Relaxed structures from a DFT study of the reaction MoH2Cp2* → MoH2(cyclo[CCHCHCHCH])(Cp)* + H* on Si-terminated tetragonal MoSi2(112) precovered with 3.0 (Cp) per nm²

They can include metastable forms and reference structures, such as a clean host or a free molecule. Learned potentials proposed many of the starting structures, and made any amorphous part.

A slab (C25H25Mo32Si80), relaxed in rev-vdW-DF2 with the first 64 atoms held:
162
Lattice="12.8556 0 0 -0.0108 12.8556 0 0 0 27.5" pbc="T T F"
Si 0.033 0.033 6
Si 6.461 0.033 6
Si 3.244 3.247 6
Si 9.672 3.247 6
Si 0.028 6.461 6
Si 6.456 6.461 6
Si 3.239 9.675 6
Si 9.667 9.675 6
Si 4.03 0.817 6.673
Si 10.458 0.817 6.673
Si 0.814 4.031 6.673
Si 7.242 4.031 6.673
Si 4.025 7.245 6.673
Si 10.453 7.245 6.673
Si 0.808 10.459 6.673
Si 7.236 10.459 6.673
Mo 1.63 1.631 7.321
Mo 8.058 1.631 7.321
Mo 4.841 4.845 7.321
Mo 11.269 4.845 7.321
Mo 1.624 8.059 7.321
Mo 8.052 8.059 7.321
Mo 4.836 11.273 7.321
Mo 11.263 11.273 7.321
Si 5.657 2.445 7.968
Si 12.085 2.445 7.968
Si 2.44 5.659 7.968
Si 8.868 5.659 7.968
Si 5.652 8.873 7.968
Si 12.079 8.873 7.968
Si 2.435 12.087 7.968
Si 8.863 12.087 7.968
Si 0.015 0.015 8.641
Si 6.443 0.015 8.641
Si 3.226 3.229 8.641
Si 9.654 3.229 8.641
Si 0.01 6.443 8.641
Si 6.438 6.443 8.641
Si 3.221 9.657 8.641
Si 9.649 9.657 8.641
Mo 4.042 0.829 9.289
Mo 10.47 0.829 9.289
Mo 0.826 4.043 9.289
Mo 7.253 4.043 9.289
Mo 4.037 7.257 9.289
Mo 10.465 7.257 9.289
Mo 0.82 10.471 9.289
Mo 7.248 10.471 9.289
Si 1.642 1.643 9.937
Si 8.069 1.643 9.937
Si 4.853 4.857 9.937
Si 11.281 4.857 9.937
Si 1.636 8.071 9.937
Si 8.064 8.071 9.937
Si 4.847 11.285 9.937
Si 11.275 11.285 9.937
Si 5.639 2.427 10.609
Si 12.066 2.427 10.609
Si 2.422 5.641 10.609
Si 8.85 5.641 10.609
Si 5.633 8.855 10.609
Si 12.061 8.855 10.609
Si 2.417 12.069 10.609
Si 8.845 12.069 10.609
Mo 0.014 0.014 11.245
Mo 6.452 0.017 11.248
Mo 9.655 3.23 11.246
Mo 3.231 9.658 11.246
Mo 9.655 9.667 11.248
Mo 3.224 3.227 11.256
Mo 0.006 6.446 11.27
Mo 6.438 6.452 11.268
Si 10.45 0.812 11.844
Si 0.802 10.451 11.838
Si 7.235 10.454 11.833
Si 4.026 0.813 11.856
Si 0.816 4.022 11.863
Si 7.235 4.03 11.864
Si 4.024 7.24 11.862
Si 10.449 7.242 11.862
Si 8.044 1.642 12.736
Si 11.267 4.843 12.746
Si 11.262 11.272 12.725
Si 1.63 1.638 12.771
Si 4.846 4.849 12.763
Si 1.637 8.048 12.752
Si 8.068 8.063 12.767
Si 4.833 11.302 12.756
Mo 5.622 2.421 13.133
Mo 12.046 2.41 13.143
Mo 2.419 5.629 13.14
Mo 8.847 5.634 13.139
Mo 2.398 12.05 13.139
Mo 5.619 8.841 13.172
Mo 12.045 8.833 13.171
Mo 8.817 12.048 13.183
Si 0.027 0.024 13.841
Si 3.244 3.271 13.849
Si 9.652 3.272 13.828
Si 3.247 9.662 13.836
Si 6.413 0.082 13.863
Si 0.018 6.448 13.867
Si 6.463 6.446 13.871
Si 9.669 9.667 13.856
Si 10.426 0.798 14.307
Si 0.803 10.4 14.296
Si 7.116 10.485 14.279
Si 3.908 0.861 14.445
Si 0.721 4.034 14.454
Si 7.218 3.98 14.462
Si 3.96 7.225 14.479
Si 10.363 7.238 14.473
H 4.761 11.325 16.122
H 1.148 2.602 16.341
C 3.795 0.511 16.388
C 0.749 3.633 16.38
C 7.262 3.782 16.402
C 3.864 7.348 16.428
H 1.594 7.463 16.378
C 10.325 7.478 16.45
H 8.133 8.086 16.432
H 2.744 0.198 16.497
H 7.208 2.681 16.474
H 11.4 3.13 16.619
C 9.166 8.378 16.615
C 4.812 12.313 16.575
H 5.06 4.266 16.68
H 4.003 6.297 16.725
C 2.521 7.922 16.713
H 10.245 6.444 16.807
C 12.236 3.745 16.946
H 9.454 4.099 16.924
H 12.505 7.914 16.887
C 11.485 8.286 16.856
C 6.086 4.492 16.965
H 2.609 4.777 17.006
C 9.63 9.618 16.991
C 8.42 4.392 17.094
H 5.885 8.171 17.073
C 4.804 8.293 17.071
C 11.063 9.557 17.143
H 9.021 10.51 17.14
C 4.251 1.628 17.239
C 1.547 4.604 17.158
H 3.696 2.552 17.384
C 2.678 9.083 17.411
H 11.698 10.398 17.422
C 5.796 12.807 17.389
C 4.093 9.302 17.649
H 1.877 9.746 17.742
H 6.708 12.284 17.678
C 5.446 1.288 17.808
C 12.238 4.715 17.904
C 6.521 5.423 17.861
C 7.968 5.357 17.945
C 0.725 5.254 18.031
H 4.504 10.148 18.197
H 5.896 6.111 18.429
H 6.039 1.92 18.47
H 11.381 5.039 18.494
H 8.579 5.994 18.584
H 1.016 6.056 18.708
